Calculated properties

[r2SCAN+D3(BJ)] Mo2SSe2Te (space group C2/m), sheet, 1 layer (remark: doubtful): ionisation energy = 5.10 eV